DFT results

With r2SCAN meta-GGA, we obtain for a free-standing 5.01 nm thick (100) film of Cu (space group Fm-3m) (28 monolayers, 300 K, transport along [011], projected onto atomic spheres) a relative surface-state contribution to the ballistic conductance (states with over 75% weight within 5 Å of the surface) of 2 %.
With DFT-LDA, we obtain for Al,Gd-codoped polar orthorhombic (Pca2_1) Hf0.5Zr0.5O2 with Al on 6.25% and Gd on 6.25% of the cation sites and compensating vacancies on 3.12% of the O sites (no applied stress, random alloy modelled by one Hf14Zr14Al2Gd2O62 SQS, single-domain, axis convention: 1 the longest axis, 3 parallel to P on the fluorite-referenced branch) (remark: not checked against measurements) an elastic constant C11 of 318 GPa, an elastic constant C22 of 386 GPa, an elastic constant C33 of 349 GPa, an elastic constant C23 of 132 GPa, an elastic constant C13 of 133 GPa and an elastic constant C12 of 163 GPa.
With r2SCAN+rVV10, we obtain for polar orthorhombic (Pca21) ZrO2 with Mg on 3.12% of the cation sites and compensating vacancies on 1.56% of the O sites ((111) film at -2% biaxial strain, one quasi-random Zr31MgO63 cell, uniform polarization reversal through the tetragonal structure) an average anion displacement during polarization switching, measured against the cations of 0.557 angstrom and a path-averaged effective charge of an anion of -1.98 e.
Calculations on the bond-breaking step that turns adsorbed NCHCHN into adsorbed CHCHN plus nitrogen adatom on Al/Ni-terminated NiAl(110) with harmonic transition-state theory on optB88-vdW//rev-vdW-DF2 (remark: the same calculation in rev-vdW-DF2 missed its lab check on barriers) yield a log10 of the forward rate constant in s⁻¹ at 200 °C of -5.9, a log10 of the forward rate constant in s⁻¹ at 300 °C of -2.7, a log10 of the forward rate constant in s⁻¹ at 400 °C of -0.3 and a log10 of the reverse rate constant in s⁻¹ at 300 °C, per site at unit coverages of 1.9.
Calculations on wurtzite AlN with 16.7% Ca and 8.33% V on the cation sublattice (stress-free, Al36Ca8V4N48 SQS supercell, one configuration, monodomain) with r2SCAN+rVV10 (remark: not checked against measurements) yield an elastic constant C11 of 289 GPa, an elastic constant C12 of 124 GPa, an elastic constant C13 of 112 GPa, an elastic constant C33 of 261 GPa and an elastic constant C44 of 82 GPa.
Calculations on a C atom (in C6H20HfLaN3O2; bonded to 3 H and N; one of 5 alike) of the adsorbed product of the step La-O-H* + Hf(NMe2)4 → La-O-Hf(NMe2)3* + HNMe2 (earlier: LaCp3 binds at O-H and loses Cp as CpH, then H2O replaces the grafted group's Cp with OH, releasing CpH (twice)) on low-cristobalite SiO2 (101) facet terminated by single silanols at 4.9/nm² (at a coverage of 0.61/nm²) with PBEsol ΔSCF on r2SCAN+rVV10 geometries (remark: its lab check passed, but had no case like this; the product may have lower forms) yield a binding energy E_b of the carbon 1s level with respect to the vacuum level of the surface without adsorbates (calibrated to one measured line) of 291.05 eV.
Calculations on a two-atom system of uncharged V and Sr in free space (most stable electronic state found, E = 0 for the dissociated atoms) with scalar-relativistic PBE0 (remark: not checked against measurements) yield an interaction energy ΔE_int at 0.6 Å of 854.6 eV, an interaction energy ΔE_int at 0.7 Å of 515.0 eV, an interaction energy ΔE_int at 0.8 Å of 314.6 eV, an interaction energy ΔE_int at 0.9 Å of 194.0 eV, an interaction energy ΔE_int at 1 Å of 124.2 eV and an interaction energy ΔE_int at 1.1 Å of 79.97 eV.
Calculations on a two-atom system of uncharged C and Ar in free space (most stable electronic state found, E = 0 for the dissociated atoms) with scalar-relativistic LDA (remark: not checked against measurements) yield an interaction energy ΔE_int at 0.8 Å of 72.00 eV, an interaction energy ΔE_int at 0.9 Å of 42.30 eV, an interaction energy ΔE_int at 1 Å of 24.76 eV, an interaction energy ΔE_int at 1.1 Å of 14.52 eV, an interaction energy ΔE_int at 1.2 Å of 8.547 eV and an interaction energy ΔE_int at 1.3 Å of 5.040 eV.
With r2SCAN meta-GGA, we obtain for the β-Ga2O3 (-401) twin boundary (remark: not checked against measurements) a work of separation of the interface of 1.16 J m⁻².
With LAK on r2SCAN geometries, we obtain for an O atom (bonded to 1 In and 3 Zn; 3.94 Å from the defect) at an O vacancy holding two H (charge +2; as one H on metal and a hydroxyl; the missing O was bonded to 2 In and 2 Zn; nearest metals Zn at 1.8 Å, Zn at 2.3 Å, In at 2.5 Å, In at 2.6 Å and Zn at 2.8 Å) in amorphous indium zinc oxide with an atomic In:Zn ratio of 1:3 (remark: such values missed their lab check; a learned potential made the glass) a ¹⁷O NMR quadrupolar coupling parameter C_Q of -1.78 MHz.
With r2SCAN with semicore states, we obtain for a Zn atom (bonded to 4 O at 1.90 to 2.25 Å) in amorphous Ga-Zn oxide (Ga:Zn = 1:2) (defect-free, quenched sample 2) (remark: such values missed their lab check; a learned potential made the glass) a ⁶⁷Zn quadrupolar coupling constant C_Q of -27.7 MHz.
Calculations on an O vacancy near the interface of amorphous HfO2 on amorphous Al2O3 (1.7 Å into the amorphous HfO2 from interface 2, at a site bonded to 1 Al + 2 Hf) with r2SCAN meta-GGA (remark: one site in one model; the glass itself may hold the carrier; not converged with the cell's size; the same calculation in HSE06 missed its lab check) yield a 0/-1 trap level above the valence band edge of amorphous HfO2 of 4.01 eV.
With r2SCAN meta-GGA, we obtain for a single Cu impurity in phosphosilicate glass at 1 P : 8 Si (net charge +2, mean of per-cell minimum-energy sites) (remark: the glass is a bond-switching model) a net atomic charge of Cu from Bader analysis of 1.29 e and a net magnetic moment (spin) of 1 μ_B.
With r2SCAN meta-GGA, we obtain for the Zr vacancy on Al-terminated D023 Al3Zr(112) (without reconstruction, thermodynamically most stable termination) (remark: not checked against measurements) an E_f^eff at 300 °C (relative to stoichiometric bulk) of 1.29 eV.
Calculations on ZrO2 + 3.12 at.% Sc + 3.12 at.% Ta (cation basis), orthorhombic Pbca, antipolar (no applied stress, one SQS realization with cell contents Zr30ScTaO64) with r2SCAN+rVV10 yield a Bader charge of Sc (average) of 2.14 e, a Bader charge of Zr (average) of 2.69 e, a Bader charge of Ta (average) of 3.04 e and a Bader charge of O (average) of -1.34 e.
With B2GP-PLYP-D3(BJ)//ωB97X-D3(BJ), we obtain for F⁺ fragment ion production via e⁻ + GaOF → GaO + F⁺ + 2e⁻ in the gas phase (remark: not checked against measurements) a thermochemical threshold E_th(0 K) of 22.25 eV.